DFT results

According to HSE06, GeSbS in Pnna, #52 has a theoretical 1L band gap of 2.77 eV.
At the DD-RSH-CAM level, a vacancy on the O sublattice (V_O) in α-PtO2 in P6_3mc, #186 (2a site at (0, 0, 0.11)) shows an acceptor ionization energy (0/−) of 2.34 eV, a (0/−) thermodynamic transition level below the conduction band edge of 1.24 eV, a (−/2−) thermodynamic transition level above the valence band edge of 3.20 eV and a (−/2−) thermodynamic transition level below the conduction band edge of 0.38 eV.
According to r2SCAN, an YbPb(001) slab in P4/mmm, #123 (terminated by Yb over Pb and, on the other side, terminated by Pb over Yb) has a mean surface energy γ of 1.22 J/m2 and a tensile surface stress averaged over both faces and all in-plane directions of -0.1 N/m.
At the HSE06 level, a random alloy of HfSe0.333S2.667 in P21/m shows a theoretical band gap with SOC of 1.89 eV, a theoretical minimum vertical gap between the valence and conduction bands of 1.97 eV and a theoretical bandgap bowing coefficient b of 0.27 eV.
At the r2SCAN level, CoGa2S4 in I-4 shows a minimum gallium–sulfur bond distance d_min of 2.28 angstrom and a minimum cobalt–sulfur bond distance d_min of 2.29 angstrom.
At the r2SCAN+rVV10 with HSE06 band edges level, Sb on Se's site in GeAsSe in Pnna shows an emission bandwidth at 300 K for hole capture by a center of charge -1 of 0.20 eV.
According to r2SCAN+rVV10 with HSE06 band edges, a vacancy on the S sublattice (V_S) in BaAu2SnS4 in C222_1, #20 (growth environment most conducive to this defect, lattice site 8c (0.21, 0.49, 0.32)) (remark: further charges may be stable) has a formation energy at the VBM for charge state +1 of 1.76 eV and a formation energy at the VBM for charge state 0 of 1.36 eV.
At the HSE06 level, C on O's site next to Ca on Zr's site in monoclinic ZrO2 in P21/c (remark: the host may rearrange around C_O–Ca_Zr(+2)) shows a (4+/2+) thermodynamic transition level above the valence band edge of 2.82 eV and a (4+/2+) thermodynamic transition level below the conduction band edge of 2.39 eV.
At the r2SCAN level, a TiCoAs(210) slab in Pnma, #62 (terminated by As over Ti) shows a work function of 4.3 eV.
According to r2SCAN+rVV10 with HSE06 band edges, Sn vacancy in Ag2SnSe3 in Imm2 (in the growth that favours it most) has a formation energy at the VBM for charge state +2 of 2.47 eV, a formation energy at the VBM for charge state 0 of 1.47 eV, a formation energy at the VBM for charge state -1 of 2.00 eV and a formation energy at the VBM for charge state -2 of 2.50 eV.
At the r2SCAN+U level, A-site-ordered perovskite CaCu3Mn4O12 shows a magnetic moment per atom of 0.5 μB/atom.
According to r2SCAN, a B2 YbZn(110) slab in Pm-3m, #221 (terminated by YbZn over YbZn) has a γ_surf of 1.0 J/m2.
According to r2SCAN+rVV10, a BiS2(001) slab in C2/m, #12 (terminated by S over Bi, from the bulk band edges) has an ionisation energy of 5.1 eV.
At the r2SCAN level, C on O's site next to Si on Ga's site in beta-Ga2O3 in C2/m shows a metastable (4+/3+) thermodynamic transition level above the valence band edge of 0.96 eV, a metastable (3+/2+) thermodynamic transition level above the valence band edge of 1.28 eV and a metastable (2+/+) thermodynamic transition level above the valence band edge of 0.69 eV.
At the r2SCAN+rVV10 level, GaH2P3O10·2H2O in P2/c, #13 shows a hull distance of 9 meV atom⁻¹, an E_coh of 4.65 eV/atom and a volumetric mass density of 2.69 g/cm³.
According to r2SCAN with HSE06 band edges, Cd vacancy in Na4CdU3N8 in R-3m (remark: further charges may be stable) has a zero-phonon line for electron capture in charge state +2 of 1.69 eV, a Franck-Condon shift dFC for capture of an electron by a center of charge +2 of 0.50 eV, an average vibrational quantum for electron capture by a centre of charge +2 of 66 meV, a HR factor S, lower limit (e⁻ capture, charge state +2) of 7.6, a classical barrier for electron capture by multiphonon emission at a center of charge +2 of 0.70 eV and a vertical emission energy for radiative electron capture by the +2 state of 1.19 eV.